Simulation summary

HSE06 gives SiB2O5 (P-6) a calculated min. direct gap of 7.66 eV.

r2SCAN+U predicts that CsFeGeO4 (C2) has a calculated min. direct gap of 3.55 eV.